DFT results

With LAK on r2SCAN geometries, we obtain for an O atom (bonded to 1 In, 1 Ga and 2 Zn; 3.01 Å from the defect) at interstitial H (charge -1; as a hydroxyl; nearest metals Zn at 2.4 Å, Zn at 2.5 Å, In at 2.7 Å, In at 3.0 Å and Zn at 3.1 Å) in amorphous mixed oxide of indium, gallium and zinc in the atomic proportions 5:1:3 (remark: such values missed their lab check; a learned potential made the glass; it may ionize in a larger cell; metals trap two of the electrons, and in HSE06 such forms are almost never as stable as charge +1) a ¹⁷O quadrupole coupling constant (C_Q) of 2.88 MHz. With DFT-PBEsol, we obtain for randomly placed Ru atoms on W sites in W (space group Im-3m) (12.0 per 100 lattice sites) a density ρ of 18.9 g/cm³ and a (V − V_perfect)/V_perfect at equal number of lattice sites (uncertainty ≥ 0.5 pp) of -1.4 %. With r2SCAN+rVV10, we obtain for a gain peak (mostly the N-H stretch of hydrogen-bonded NH bonded to two Si) in the infrared difference spectrum (after less before, reacting groups only, field normal to the surface, 20 cm-1 line width) of the step O-H* + HfCl4 → O-HfCl3* + HCl on β-Si3N4(0001) with 6.0 OH/nm² and 6.0 NH/nm² (1.5 nm² surface cell) (remark: such values missed their lab check in r2SCAN+rVV10; the product may have lower forms) a ν̃_harm of 3492 1/cm. With r2SCAN+rVV10, we obtain for the removal of one surface atom as AlBr3(g) on initially bare α-Al2O3(1-102) with 4.1 × 10¹⁴ O atoms/cm² each replaced by 2 Br (1.22 nm² supercell) (remark: not checked against measurements; a rebuilt layer, which a real surface needn't reach; an upper bound) a lowest-energy removal cost among the sites examined, any ligands taken off the surface of 3.29 eV. With r2SCAN molecular dynamics, we obtain for one impact of a neutral 25 eV Ar atom on monolayer WS2 (normally incident on a substrate at 0 K, aimed 0.1 Å off the center of the widest hollow among the outermost atoms, along a line 1.73 and 1.87 Å from two top-layer sulfur atoms, depths from the outermost substrate atom, negative on the vacuum side) (remark: one trajectory, not a mean) a slab KE at t = 308.9 fs of 7.14 eV. With PBEsol at r2SCAN's lattice, we obtain for S on C's site next to a vacancy of Si in 4H-SiC (space group P63mc) (4H polytype, charge -1, C1 but nearly Cs symmetry, atom: the defect's S, with 3 Si as neighbours) an Einstein wavenumber ν̃_E in the stiffest direction with the remaining atoms held fixed of 378 1/cm. Calculations on the addition reaction MoO2(acac)2 + CH3OH → MoO(CH3O)(acac)2(OH) in the gas phase (acac: acetylacetonate) with ωB97M-V//ωB97X-D3(BJ) (ωB97X-V for some structures) (remark: not checked against measurements) yield a ΔH_rxn at 298 K of 14.4 kJ/mol, a reaction Gibbs free energy (T = 100 °C, p = 1 bar) of 75.5 kJ/mol, a reaction Gibbs free energy (T = 200 °C, p = 1 bar) of 92.5 kJ/mol, a reaction Gibbs free energy (T = 300 °C, p = 1 bar) of 109.3 kJ/mol and a reaction Gibbs free energy (T = 400 °C, p = 1 bar) of 126.1 kJ/mol. Calculations on a 2-atom Ir cluster on bare monoclinic ZrO2(-111) (lowest form found, unreacted with the surface) with r2SCAN+rVV10 (remark: this method missed its lab check; rests on an intact structure that is metastable against reacting with the surface) yield a binding energy per atom relative to isolated adatoms (positive = bound) of 1.11 eV, an energy required to detach a single atom from the cluster onto the bare surface as an isolated adatom of 2.22 eV, a per-atom energy with the bulk metal as zero of 3.36 eV and a cohesive energy per atom of the adsorbed cluster, including its bonding to the surface, vs. free atoms (positive = bound) of 4.22 eV. Calculations on a neutral Se atom on Ge's site in Ge(001)-(2×1)-Cl surface (1.28 nm² supercell) with rev-vdW-DF2//r2SCAN+rVV10 (remark: r2SCAN+rVV10 missed its lab check; includes a rearrangement of the surface; other bonds change too) yield a layer-9-to-top-layer segregation energy, negative values favour segregation of -0.97 eV. Calculations on C_N–O_N in sinoite (Si2N2O) (charge +1, spin 1/2, about C1 symmetry, nucleus: N with 3 Si at 1.69 to 1.74 Å, 2.82 Å from the atom with the most spin) with hybrid DFT (HSE06) yield a PAW-sphere p spin population of the atom of 0.021 electrons. With PBEsol on r2SCAN+rVV10 geometries, we obtain for a freestanding (110)-oriented tetragonal HfO2 (P42/nmc) thin film with a thickness of 8 cation layers (planes indexed using lattice constants 3.6, 3.6, 5.2 Å, after adsorption of 2 H2O on each face of the 26 Å² cell) (remark: the same calculation in r2SCAN+rVV10 missed its lab check; the bare film is only metastable; it may have no barrier to the lower form; only metastable) an average adsorption energy E_ads per H2O molecule, referenced to the clean slab (negative if favourable) of -1.721 eV. With HSE06 on r2SCAN+rVV10 geometries, we obtain for Be-Si co-doped wurtzite GaN with 8.33% Be and 8.33% Si on the cation sites (zero stress, single Ga40Be4Si4N48 SQS, lowest-energy unconstrained switching path found, 48 f.u. reversed) a calculated band gap (at the transition state) of 3.33 eV. With harmonic transition-state theory on optB88-vdW//rev-vdW-DF2, we obtain for the elementary step CH3OH* → CH3O* + H* on the Si-terminated ZrSi2(021) surface, axes c < a < b (remark: the same calculation in rev-vdW-DF2 missed its lab check on barriers) a log10 of the rate constant of the forward reaction in s⁻¹ at 200 °C of 10.9, a log10 of the rate constant of the forward reaction in s⁻¹ at 300 °C of 11.3, a log10 of the rate constant of the forward reaction in s⁻¹ at 400 °C of 11.5, a log₁₀(k_−1/s⁻¹), reverse step, per site with θ = 1 for each reacting adsorbate, T = 300 °C of -2.4 and a log10 of the probability of reaction per surface impingement from the gas at 300 °C of 0.0. Calculations on Ru impurity in Ni2Si (space group Pnma) (chemical-potential range limited by precipitation of the pure elements or by vacancies forming spontaneously, without other compounds as competing phases) with DFT (r2SCAN) (remark: not checked against measurements) yield an equilibrium activation energy for diffusion by the interstitial mechanism, relative to its most stable site (Ni-rich limit) of 4.99 eV and an equilibrium activation energy for diffusion by the interstitial mechanism, relative to its most stable site (Si-rich limit) of 5.78 eV. With transition-state theory on rev-vdW-DF2//r2SCAN+rVV10, we obtain for the etch step (*O)Si(OH)3 + H2O(g) → *OH + Si(OH)4(g) (H2O breaking the last Si-O back bond; once the site has reacted with 2 H2O) on SiO2 (amorphous, free surface OH: 1.4 nm⁻²) (surface Si with pre-reaction bonds to O of 1.61, 1.63, 1.63 and 1.63 Å, of which the 1.63 Å one breaks, lateral cell area 1.45 nm²) (remark: r2SCAN+rVV10 missed its lab check on barriers; one patch of a glass that a learned potential made; one site of one small amorphous model; the products lie above the transition state; the reference surface relaxed to a lower form; the surface is metastable, as it has a lower form) a log10 of the reaction rate per free site in s⁻¹ from the gas phase at 1 Torr and 25 °C of -12.6, a log10 of the reaction rate per free site in s⁻¹ from the gas phase at 1 Torr and 250 °C of -6.6, a log10 of the reaction rate per free site in s⁻¹ from the gas phase at 1 Torr and 600 °C of -3.3, a log10 k (k in s⁻¹, reaction from the adsorbed state, 25 °C) of -12.6, a log10 k (k in s⁻¹, reaction from the adsorbed state, 250 °C) of -2.1 and a log10 k (k in s⁻¹, reaction from the adsorbed state, 600 °C) of 3.4. Calculations on P6_3mc GaN with a substitutional Hf_Ga concentration of 6.1×10²⁰ cm⁻³ (1.39% of Ga sites) (periodic dopants in charge state q = 0, undoped lattice parameters from r2SCAN, w/o SOC) with DFT (r2SCAN) (remark: the same calculation in HSE06 missed its lab check) yield a calculated shift in band-gap energy when the undoped host is given as many electrons, balanced by a uniform positive background charge of -0.012 eV, an optical bandgap increase of the undoped host with as many excess electrons in a homogeneous neutralizing background of 1.079 eV, a m*_e,opt of the undoped host at matched carrier density with jellium compensation of 0.370 mₑ and an unscreened plasma energy E_p of the undoped host with an equal conduction-electron density on a uniform positive background of 1.51 eV. With r2SCAN+rVV10 on rescaled rev-vdW-DF2 geometries, we obtain for outward diffusion of H at the TiN(100) surface (H coverage 9.8 atoms/nm² (7 per cell), most weakly bound atom moving from its most stable subsurface site (depth ≤ 2.15 Å) to its most stable surface site, the rest staying adsorbed) (remark: not checked against measurements; metastable, as a structure with two adatoms bonded lies lower; the saddle leads to a state with another adatom moved; not the effective barrier, as the route passes a lower minimum that would trap the atom) a saddle-point energy relative to the initial site, ZPE not included of 0.84 eV. Calculations on AlH(CH3)I adsorbed on Al/Cu-terminated η2-CuAl (001) (b < c < a axis convention) with RPBE//rev-vdW-DF2 (remark: the same calculation in rev-vdW-DF2 missed its lab check) yield an adsorption energy E_ads (negative = bound) of -1.44 eV and a formation energy taking Al(s), CH4(g), HI(g) and H2(g) as the reference states of -1.34 eV. Calculations on the bond-breaking step HCOOH* → HCOO* + hydrogen adatom on molybdenum (110) with a preadsorbed CO density of 10.7 nm⁻² (supercell area of 1.12 nm²) with harmonic transition-state theory on RPBE//rev-vdW-DF2 yield a log₁₀(k_−1/s⁻¹), reverse step, per site with θ = 1 for each reacting adsorbate, T = 300 °C of 0.6. Calculations on the CoSi2/Zn0.67Mg0.33O/CoSi2 stack in short circuit ((0001)-oriented wurtzite film, Si-terminated (111) electrodes) (8 cation planes thick, ordered alloy with zigzag chains of the rarer cation, fluorite-type CoSi2 strained to fit the film, single domain, at the interface that the polarization points toward) with r2SCAN+rVV10 (remark: not checked against measurements; an electrode reconstructed; an interface reacted) yield an areal number density of film Zn to electrode Co contacts of 7.3 per nm², a minimum Zn(film)–Co(electrode) interatomic distance d_min of 2.77 Å, an average Zn–Co contact length (Zn in the film, Co in the electrode) of 2.83 Å, an areal number density of film Mg to electrode Co contacts of 1.2 per nm², a minimum Mg(film)–Co(electrode) interatomic distance d_min of 2.81 Å and an average Mg–Co contact length (Mg in the film, Co in the electrode) of 2.81 Å. With DFT (r2SCAN), we obtain for Ti at the coincidence interface of Ir(111) with bcc Ta(110) (A = 0.77 nm² per solute, coincidence lattice of 6:5 surface meshes, azimuthal rotation 19.5°, Ta strained by 0.8% and -1.3%) (remark: not checked against measurements; an idealized interface, with no sites tried inside the Ta; the conductor would break within itself first) a surface segregation energy E_seg^surf relative to substitution in bulk Ir, solute on the Ir fracture surface (negative if bound) of -0.45 eV. Calculations on the reaction La-O + HF → La-F + H-O of one molecule with one La-O bond in a-La2Hf2O7 (at one 2.28 Å bond picked for a low product, with the attacked La bonded to 7 O, and the leaving O to 3 La at angles of 91° and 147° to the bond, before the molecule comes) with r2SCAN+rVV10 (remark: a learned potential made the glass) yield a Bader effective charge of the La being attacked of 2.12 e and a QTAIM charge of the leaving O atom of -1.35 e. With LAK on r2SCAN geometries, we obtain for an H atom (neighbours Zn at 1.57 Å (which has 2 O), In at 2.09 Å (4 O); nearest O at 2.77 and 2.82 Å) at an O vacancy with one H 3.7 Å away (charge -1; as H on metal; the missing O was bonded to 1 In and 2 Zn; the metals nearest to the vacant site are In at 1.7 Å, Zn at 1.8 Å, Zn at 1.9 Å, Zn at 2.5 Å and Zn at 3.2 Å) in low-density amorphous structure of InGaZnO4 at 5.24 grams per cubic centimetre (remark: such values missed their lab check, which had only other elements; a learned potential made the glass; metals trap two of the electrons, and in HSE06 such forms are almost never as stable as charge +1) a C_Q(²H) of 0.067 MHz and a η (EFG) of 0.26. With DFT (r2SCAN), we obtain for IrO2 (space group P42/mnm) (rutile-type structure, in shear on (010) along [001], other stresses relaxed) (remark: run without spin, though a magnetic state lies lower at the highest stress) a d(Ir–O) of the most stretched bond at shear strain γ = 17.5% of 2.045 Å, a d(Ir–O) of the most stretched bond at shear strain γ = 21% of 2.061 Å, a d(Ir–O) of the most stretched bond at shear strain γ = 24.5% of 2.079 Å, a d(Ir–O) of the most stretched bond at shear strain γ = 28% of 2.097 Å, a d(Ir–O) of the most stretched bond at shear strain γ = 31.5% of 2.118 Å and a d(Ir–O) of the most stretched bond at shear strain γ = 35% of 2.139 Å. With r2SCAN on HSE06 geometries, we obtain for Ag_C in cubic diamond (C) (charge 0, spin 3/2, about Td symmetry, nucleus: C with 4 C at 1.54 to 1.56 Å, 2.96 Å from the atom with the most spin, mean of 12 alike) a spin-up minus spin-down electron count in the atom's Voronoi cell of 0.017 electrons. Calculations on atomic I adsorbed on Rh(111) precovered with 1.3 hfac per nm² (1.57 nm² cell, hfac: hexafluoroacetylacetonate) with rev-vdW-DF2 (remark: this method missed its lab check on clean surfaces; the clean surface's cell may differ in width) yield a ΔE_ads relative to the clean surface (positive = weaker adsorption) of -0.08 eV. With RPBE on r2SCAN geometries, we obtain for Os_N in Ti2CN (space group I4_1/amd) (chemically ordered alloy) (remark: not checked against measurements) a defect formation energy of dissolved Os, chemical potentials set by bulk Os and N2 of 8.47 eV. With r2SCAN with HSE06 band edges + a polaron self-interaction correction, we obtain for K_In in ordered In0.25Al0.75P (space group P-43m) (alloy with ordered site occupancies, growth conditions best suited to forming the defect, μ_K − μ_K(elemental) = -0.84 eV, μ_In − μ_In(elemental) = -0.37 eV) (remark: not checked against measurements) an E_f(q = -1, E_F = E_VBM) of 5.33 eV and an E_form (E_F at midgap) of 4.13 eV. With LAK on r2SCAN geometries, we obtain for an H atom (neighbours Ga at 1.59 Å (which has 3 O), Ga at 2.19 Å (4 O); nearest O at 2.46 and 2.58 Å) at an O vacancy holding one H (charge 0; as H on metal; the missing O was bonded to 3 Ga; nearest metals Ga at 1.9 Å, Ga at 2.1 Å, Ga at 2.1 Å, Ga at 3.1 Å and Ga at 3.6 Å) in amorphous Ga2O3 (remark: not checked against measurements; a learned potential made the glass; this form is never the stable one in HSE06) an A_iso(¹H) of 4.7 MHz, a smallest-magnitude eigenvalue of the ¹H hyperfine matrix of 3.7 MHz, a principal value of A(¹H) with the second-largest magnitude of 4.1 MHz and a ¹H HFCC (largest-magnitude principal component) of 6.3 MHz. With DFT (r2SCAN), we obtain for Au_Si–Bi_Si in Si (net spin moment: 3 μB for charge +1, 2 μB for charge 0, metastable defect configuration for charge 0) (remark: the spin is unsure; a lower electronic state was found; such energies were too low in their lab check) a vertical photoluminescence energy for electron capture at charge +1 of 0.63 eV and a vertical photoionization energy for hole emission from charge state +1 of 0.15 eV. Calculations on the reaction GeH3Cl(g) → GeH3* + Cl* (dissociative adsorption; the two halves go to facing atoms of two dimer rows) at whichever two nearby dimer atoms give the lowest path (bare Ge and bare Ge) on clean Ge(001)-2×1 (2.56 nm² cell) with r2SCAN+rVV10 (remark: this method missed its lab check on barriers; no saddle was found; the barrier from the intact adsorbed state is unknown) yield an activation barrier from the start of the path of 0.00 eV. Calculations on atomic Cl adsorbed on Ni/Si-terminated NiSi(111) precovered with 1.9 (EtCp) per nm² (1.54 nm² cell) with RPBE//rev-vdW-DF2 (remark: the same calculation in rev-vdW-DF2 missed its lab check on clean surfaces; the clean surface's cell may differ in width) yield a ΔE_ads relative to the clean surface (positive = weaker adsorption) of -0.10 eV.